First-principles data

## FeS, sheet, +1.5% uniaxial strain in its plane, at right angles to a shortest lattice vector
optB88-vdW results
work function φ: 4.9 eV